DFT results

PtB2S4O16 in P-1 was studied in r²SCAN+rVV10, where its cohesive energy with spin-orbit coupling equals 4.77 eV/atom.
SrPtIn₆ in No. 123 was studied in PBEsol+SOC, where its plasma energy (a) equals 5.1 eV and its plasma energy (c) equals 3.8 eV.
MgZnS2 in I-42d was studied in DFT (r2SCAN), where its strongest Raman line equals 146 cm-1, its strongest Raman line percent of area equals 40, its strongest Raman line efficiency equals 19 ×10⁻⁹ per cm per sr, its total Raman efficiency equals 47 ×10⁻⁹ per cm per sr and its mean electronic permittivity equals 4.50.
Within DFT (r2SCAN), SrCa₂WO₆ in No. 146 is found to have a powder d of 1.87 pm/V, a largest d with pump and harmonic polarised alike of 2.49 pm/V and a Miller ratio of 0.087 pm/V.
half-Heusler TiNiGe in No. 216 was studied in DFT (r2SCAN), where its elastic constant (C11) equals 269 GPa, its elastic constant (C12) equals 106 GPa and its elastic constant (C44) equals 104 GPa.
HfMoAs in No. 189 was studied in PBEsol+SOC, where its highest phonon energy equals 43 meV.
Within r²SCAN+rVV10, Mn₂HfTe₄ in No. 12 is found to have a rms displacement at 298 K (Mn, a) of 0.128 Å, a rms displacement at 298 K (Mn, b) of 0.131 Å, a rms displacement at 298 K (Mn, c) of 0.128 Å, a rms displacement at 298 K (Hf, a) of 0.090 Å, a rms displacement at 298 K (Hf, b) of 0.093 Å and a rms displacement at 298 K (Hf, c) of 0.095 Å.
Within DFT (r2SCAN), CaAgAsO₄ in No. 63 is found to have a highest phonon frequency of 894 cm-1, a highest longitudinal phonon frequency at gamma of 894 cm-1, a mean phonon frequency of 336 cm-1, a Debye temperature of the mean phonon frequency of 644 K, a widest phonon gap of 278 cm-1 and a zero point energy of 62.5 meV/atom.
Hole transport in NH₄Be₂(BO₃)F₂ in No. 146 was studied in r²SCAN+SOC, where its highest power factor over relaxation time (300 K) equals 14 ×10¹⁰ W/(m K² s), its highest power factor over relaxation time (600 K) equals 21 ×10¹⁰ W/(m K² s) and its highest power factor over relaxation time (900 K) equals 22 ×10¹⁰ W/(m K² s).
Mg2ZnN2 in I4/mmm was studied in DFT (r2SCAN), where its mean phonon frequency (Mg) equals 302 cm-1, its mean phonon frequency (Zn) equals 186 cm-1 and its mean phonon frequency (N) equals 483 cm-1.
Within r²SCAN+SOC, hole transport in PbO in No. 62 is found to have a Seebeck coefficient at 300 K (doping 1e+18 per cm³) of 575 μV/K, a Seebeck coefficient at 300 K (doping 1e+19 per cm³) of 378 μV/K, a Seebeck coefficient at 300 K (doping 1e+20 per cm³) of 189 μV/K and a Seebeck coefficient at 300 K (doping 1e+21 per cm³) of 79 μV/K.
Within DFT (r2SCAN), MnIrS₃ in No. 148 is found to have a vibrational free energy (50 K) of 43 meV/atom, a vibrational free energy (100 K) of 40 meV/atom, a vibrational free energy (200 K) of 27 meV/atom, a vibrational free energy (298 K) of 4 meV/atom, a vibrational free energy (600 K) of -108 meV/atom and a vibrational free energy (1000 K) of -315 meV/atom.
Ca₂ZnN₂ in No. 139 was studied in DFT (r2SCAN), where its highest phonon frequency equals 793 cm-1, its highest longitudinal phonon frequency at gamma equals 793 cm-1, its mean phonon frequency equals 293 cm-1, its Debye temperature of the mean phonon frequency equals 563 K, its widest phonon gap equals 178 cm-1 and its zero point energy equals 54.6 meV/atom.
Holes in Sc2(CN2)3 in C2/m was studied in r²SCAN+SOC, where its Seebeck coefficient at 600 K (doping 1e+18 per cm³) equals 672 μV/K, its Seebeck coefficient at 600 K (doping 1e+19 per cm³) equals 474 μV/K, its Seebeck coefficient at 600 K (doping 1e+20 per cm³) equals 278 μV/K and its Seebeck coefficient at 600 K (doping 1e+21 per cm³) equals 103 μV/K.
Within HSE06+SOC, hole transport in calciotantite (CaTa₄O₁₁) is found to have a highest power factor over relaxation time (with a coefficient of at least 100 microvolt per K, 300 K) of 5.8 ×10¹⁰ W/(m K² s).
Within r²SCAN+rVV10, YAlTe₂ in No. 6 (at 600 K) is found to have a cubic forces at classical thermal displacements percent of harmonic of 25, a four phonon percent of heat carrying phonons scattering of 14 and a tunnelling percent of conductivity of 5.
Within HSE06+SOC, hole transport in Ga(IO₃)₃ in No. 173 (remark: The holes are so heavy that they may hop rather than move in bands, which the calculation assumes) is found to have a Seebeck coefficient at 300 K (doping 1e+18 per cm³) of 763 μV/K, a Seebeck coefficient at 300 K (doping 1e+19 per cm³) of 565 μV/K, a Seebeck coefficient at 300 K (doping 1e+20 per cm³) of 366 μV/K and a Seebeck coefficient at 300 K (doping 1e+21 per cm³) of 165 μV/K.
Ba2GeSe4 in Ama2 (at 300 K) was studied in r²SCAN+rVV10, where its cubic forces at classical thermal displacements percent of harmonic equals 21, its four phonon percent of heat carrying phonons scattering equals 13 and its tunnelling percent of conductivity equals 24.
Hole transport in Mo₃Se₄S₂ in No. 156 was studied in HSE06+SOC, where its highest power factor over relaxation time (300 K) equals 8.3 ×10¹⁰ W/(m K² s), its highest power factor over relaxation time (600 K) equals 17 ×10¹⁰ W/(m K² s) and its highest power factor over relaxation time (900 K) equals 30 ×10¹⁰ W/(m K² s).
Within hybrid DFT (HSE06), Mg(NO₃)₂·2H₂O in No. 14 is found to have an electronic permittivity of 2.31, a refractive index of 1.52, a birefringence of 0.162, a reflectance below the gap of 0.043 and an electronic polarisability of 10.3 Å³ per formula unit.
Within DFT (r2SCAN), YGe₃ in No. 63 (remark: without LO-TO splitting) is found to have a highest zone-center phonon frequency of 253 cm-1.
Hole transport in monoclinic As₂Te₃ was studied in r²SCAN+SOC (remark: The undoped crystal's own electrons and holes change the coefficient by 10 μV/K or more up to 10¹⁹ per cm³ at 600 K and up to 10²⁰ at 900 K, and the second set's often at heavier doping and lower temperature too. Those values, of which some even have their sign reversed, hang on the gap, and on giving electrons and holes the same relaxation time. r2SCAN usually makes a gap too narrow. HSE06 gives these bands a gap of 0.58 eV), where its Seebeck coefficient at 300 K (doping 1e+18 per cm³) equals 434 μV/K, its Seebeck coefficient at 300 K (doping 1e+19 per cm³) equals 246 μV/K, its Seebeck coefficient at 300 K (doping 1e+20 per cm³) equals 117 μV/K and its Seebeck coefficient at 300 K (doping 1e+21 per cm³) equals 47 μV/K.
Mg₃Ge₆Sb₈ in No. 212 was studied in r²SCAN+rVV10, where its nearest neighbours (Ge–Ge) equals 2.44 Å, its nearest neighbours (Ge–Sb) equals 2.62 Å and its nearest neighbours (Mg–Sb) equals 2.80 Å.
Sr₂Ca(BO₃)₂ in No. 12 (at 300 K) was studied in DFT (r2SCAN), where its frequency below which heat is carried in 100 nm grains (50%) equals 78 cm-1 and its frequency below which heat is carried in 100 nm grains (90%) equals 284 cm-1.